{"compound": "InO3Sc", "space_group": "P63/mmc, #194", "system": "(11-20) surface plane, 6.9 Å thick film", "method": "GGA-PBEsol", "avg. NN distance rNN [Å]": 2.021, "height difference between the highest and lowest nuclei in the film [Å]": 5.259, "smallest interatomic separation [Å]": 1.876}
{"compound": "NSiZr3", "space_group": "Cmcm, #63", "system": "(100) surface plane, 6.9 Å thick film", "method": "r²SCAN", "avg. NN distance rNN [Å]": 2.297, "height difference between the highest and lowest nuclei in the film [Å]": 5.308, "smallest interatomic separation [Å]": 2.146}
{"compound": "AgAl3", "space_group": "Pmmn, #59", "system": "(010) surface plane, 4.0 Å thick film", "method": "r²SCAN", "avg. NN distance rNN [Å]": 2.673, "height difference between the highest and lowest nuclei in the film [Å]": 2.221, "smallest interatomic separation [Å]": 2.646}
{"compound": "AuCsTe3U", "space_group": "Cmcm, #63", "system": "(110) surface plane, 8.4 Å thick film", "method": "GGA-PBEsol", "avg. NN distance rNN [Å]": 2.900, "height difference between the highest and lowest nuclei in the film [Å]": 7.463, "smallest interatomic separation [Å]": 2.631}
{"compound": "MgO8Sn6Zn", "system": "2D sheet", "method": "GGA-PBEsol", "avg. NN distance rNN [Å]": 2.137, "vertical height h between the lowest and highest atoms [Å]": 6.870, "cell parameter a [Å]": 5.443, "average distance from Mg to its 4 nearest neighbors [Å]": 1.974, "average distance from Zn to its 4 nearest neighbors [Å]": 1.991}
{"compound": "Ir2PtNiAl4", "space_group": "P4mm", "system": "(110) surface, 4.2 Å film", "method": "r²SCAN", "avg. NN distance rNN [Å]": 2.526, "height difference between the highest and lowest nuclei in the film [Å]": 2.138, "smallest interatomic separation [Å]": 2.448}
{"compound": "FrGaSSe", "space_group": "P-1, #2", "system": "(100) surface plane, 11.1 Å thick film", "method": "HSE", "avg. NN distance rNN [Å]": 2.636, "height difference between the highest and lowest nuclei in the film [Å]": 10.33, "smallest interatomic separation [Å]": 2.224}
{"compound": "FeNi6", "space_group": "I4/mmm, #139", "system": "(100) surface plane, 6.1 Å thick film", "method": "r²SCAN", "avg. NN distance rNN [Å]": 2.387, "height difference between the highest and lowest nuclei in the film [Å]": 4.801, "smallest interatomic separation [Å]": 2.371}